VFe₂Pt₃, (110)-oriented film, approximately 8 Å in thickness, {110}-oriented in the parent tetragonal frame, osmium in place of the outermost iron by GGA-PBEsol (remark: doubtful) => magnetic moment 0.42 Bohr magnetons per atom
orthorhombic MnNiGe (010) (No. 62), 7.3 Å slab by N12 => magnetic moment 1.17 Bohr magnetons per atom
BaFeCoP2 (I-4m2), (100) surface, 5.6 Å film by r²SCAN => magnetic moment 0.44 Bohr magnetons per atom
CoPt, (001)-oriented film, ca. 7 Å thick, outermost platinum exchanged for rhodium by DFT-LDA (remark: doubtful) => magnetic moment 1.16 Bohr magnetons per atom
Ir₂CoZn (112̄0) (No. 160), 6.7 Å slab by HSE => magnetic moment 0.75 Bohr magnetons per atom
ScVO₃ (112̄0) (No. 148), 5.1 Å slab by r²SCAN => magnetic moment 0.40 Bohr magnetons per atom
Co₄Ni (100) (No. 12), 7.1 Å slab by GGA-PBEsol => magnetic moment 1.49 Bohr magnetons per atom
CrIr3 (Pmmn), (100) surface, 8.5 Å film by GGA-PBEsol => magnetic moment 0.15 Bohr magnetons per atom
NaMoF₆ (001) (No. 225), 12.5 Å slab by HSE => magnetic moment 0.12 Bohr magnetons per atom
Ti₃Pd₄In₂ (No. 164) by GGA-PBEsol => magnetic moment 0.07 Bohr magnetons per atom
Hf₄Co₂CuRh (No. 123) by r²SCAN => magnetic moment 0.30 Bohr magnetons per atom
MnFe₂Co₃ (010) (No. 65), 4.0 Å slab by HSE (remark: doubtful: the cells may be in different spin or electronic states, so their differences needn't come from the stated change) => magnetic moment 2.62 Bohr magnetons per atom